DFT results

[TASK] a Ge dangling bond (backed by three Ge) near the interface of GeO2 on Ge(001), 1.5 Å into the Ge from interface 2 (remark: one site in one model; shallow levels aren't counted): most stable charge state over the full Ge bandgap = -1 e
[HSE06] near-interface Ge DB (three Ge back bonds) with extra Cl in HfO2/Ge(001), 0.6 Å inside the Ge from interface 2, where its bottom (001) surface meets HfO2 (remark: one site in one model; shallow levels aren't counted; a lower structure may be missing; the passivant also bonds to other atoms; includes a wider rearrangement of the stack): most stable charge state over the full Ge bandgap = 0.00 e